Computed values

Calculations on the cubic LiLuNiGe (110) surface (F-43m) (8.7 Å film) with GGA-PBEsol yield a surface energy of 1.04 J/m².
Calculations on hexagonal Ba$_{2}$Mg$_{2}$Sb$_{2}$O (P6$_{3}$/mmc) with GGA-PBEsol yield a lattice constant a of 4.748 Å and a lattice constant c of 19.92 Å.
Calculations on the orthorhombic CaAg$_{2}$Ga (100) surface (Pnma) (7.7 Å film) with MACE-MPA-0 (machine-learned potential) yield a surface energy of 0.75 J/m².
With AM05, we obtain for a $\mathrm{Ti_{Sc}}$ center in orthorhombic Mg$_{2}$ScPd (Cmcm) (1 in 6) a density of states within about 0.4 eV of the Fermi level of 0.709 states/eV per atom.
Calculations on the (100) surface of SnTe3 (P4/nmm) (11.0 Å film) with r2SCAN meta-GGA yield a work function of 4.47 eV.
Calculations on the tetragonal NpPd$_{2}$Si$_{2}$ (100) surface (I4/mmm) (4.0 Å film) with r2SCAN meta-GGA (remark: not the ground state) yield a surface energy of 1.49 J/m².
With r2SCAN meta-GGA, we obtain for the L12 CrPt$_{3}$ (311) surface (Pm-3m) (7.0 Å film) a calculated band gap of 0.00 eV.
With GGA-PBEsol, we obtain for orthorhombic Pt$_{4}$NiAl$_{4}$Co (Amm2) a formation energy of -0.76 eV per atom.
With vdW-DF-C09, we obtain for a $\mathrm{Pd_{Si}}$ center in FeSi-type ruthenium monosilicide (P2$_{1}$3) (1 in 16) (remark: doubtful: it includes the strain energy of another functional's geometry) a substitution energy of 2.83 eV.
With r2SCAN meta-GGA, we obtain for a $\mathrm{As_{S}}$ center (site 3 of 3) in hexagonal Y$_{3}$NiAlS$_{7}$ (P6$_{3}$) (1 in 14) a lattice constant a of 9.574 Å, a lattice constant c of 6.205 Å, a mean distance from the doped site to its 5 nearest neighbours of 2.722 Å and a change in volume per atom of 0.792 %.
Calculations on the tetragonal LaPdGe$_{2}$Si (100) surface (I4mm) (6.7 Å film) with HSE06 hybrid DFT yield a calculated band gap of 0.00 eV.
With HSE06+D3, we obtain for a sheet of orthorhombic astatine (Cmce) (1 layer) a calculated smallest direct gap of 1.698 eV.
With rev-vdW-DF2, we obtain for a $\mathrm{V_{B}}^{×}$ center in rhombohedral NbBSe (R-3m) (24-atom cell) a density of states within about 0.4 eV of the Fermi level of 0.318 states/eV per atom.
With PET-OMat-S (machine-learned potential), we obtain for the (11-20) surface of Zr2GaC (R3m) (4.9 Å film) a surface energy of 1.87 J/m².
With GGA-PBEsol, we obtain for monoclinic PbSnSSe (Cm) a bulk modulus of 35 GPa.
With r²SCAN+rVV10, we obtain for the cubic Ti$_{2}$Rh$_{6}$B (111) surface (Fm-3m) (9.0 Å film) a work function of 5.28 eV.
With r2SCAN meta-GGA, we obtain for a $\mathrm{Bi_{W}}$ center (site 5 of 6) in monoclinic Ta$_{3}$W$_{12}$Mo (C2/m) (1 in 36) (remark: doubtful) a substitution energy of 3.37 eV.
Calculations on Pt3NiAl5 (P3m1) with GGA-PBEsol yield a bulk modulus of 144 GPa.
With r²SCAN+rVV10, we obtain for a $\mathrm{V_{H}}^{×}$ center in rhombohedral Li$_{4}$RuH$_{6}$ (R-3c) (44-atom cell, from the pure elements) (remark: doubtful: it includes the strain energy of another functional's geometry) a formation energy of 1.67 eV.
Calculations on a $\mathrm{V_{Cu}}^{×}$ center (site 2 of 2) in monoclinic YCu$_{6}$Ga$_{6}$ (C2/m) (26-atom cell) with HISS yield a density of states within about 0.4 eV of the Fermi level of 0.215 states/eV per atom.
With GGA-PBEsol, we obtain for the orthorhombic strontium tungstate (110) surface (Cmc2$_{1}$) (3.7 Å film) an electron affinity of 1.74 eV.
With DFT-LDA, we obtain for the (100) surface of In2AlSb3 (Pmmn) (12.5 Å film) a density of states within about 0.2 eV of the Fermi level of 0.438 states/eV per atom.
Calculations on tetragonal Sr$_{3}$Ti$_{2}$O$_{6}$ (I4/mmm) with TM yield a density of states within about 0.4 eV of the Fermi level of 0.353 states/eV per atom.
With HSE06 hybrid DFT, we obtain for hexagonal Ag$_{3}$Te (P6$_{3}$/mmc) a density of states within about 0.2 eV of the Fermi level of 0.118 states/eV per atom.
Calculations on the La_U defect in tetragonal Rh2UB2C (No. 139) (11.1% La-doped) with GGA-PBEsol yield a density of states within about 0.4 eV of the Fermi level of 0.971 states/eV per atom, a spin polarisation near the Fermi level of 58.65 %, a net spin moment of the cell of 14.59 μB and a largest spin moment on one atom of 1.590 μB.
With r2SCAN meta-GGA, we obtain for Co substituting for Ni (next to 4 Fe, 4 Mn and 4 Ni) in Mn2Fe3Ni3 (P4mm) (1 in 12) a density of states within about 0.4 eV of the Fermi level of 0.626 states/eV per atom, a spin polarisation near the Fermi level of -50.62 %, a net spin moment of the cell of 72.69 μB and a largest spin moment on one atom of 3.637 μB.
Calculations on the (11-20) surface of La3Bi2Te (P-3m1) (4.6 Å film) with r2SCAN meta-GGA yield a mean distance to the nearest neighbour of 3.138 Å, a distance between the film's outermost nuclei of 2.642 Å and a shortest distance between two atoms of 3.124 Å.
With HISS, we obtain for the tetragonal TaNb$_{9}$ (101) surface (P4/mmm) (9.6 Å film) a density of states within about 0.2 eV of the Fermi level of 0.822 states/eV per atom.
Calculations on a $\mathrm{In_{Pb}}$ center in orthorhombic Rb$_{2}$CdPb (Cmcm) (1 in 8) with revPBE0 (remark: doubtful) yield a calculated widest gap near the Fermi level of 0.981 eV and a calculated gap between filled and empty levels of 0.981 eV.
With TPSS, we obtain for orthorhombic SrCaMgAsSb (Cmc2$_{1}$) a hole mass (harmonic mean over directions) of 0.609 m_e.
With EAM (force field), we obtain for the orthorhombic ZrAgAl (100) surface (Cmcm) (9.3 Å film) a surface energy of 1.41 J/m².
With PET-OMat-S (machine-learned potential), we obtain for a $\mathrm{Te_{Se}}$ center in a sheet of Th$_{2}$S$_{2}$SeH$_{2}$ (1 in 4) a substitution energy of 0.93 eV.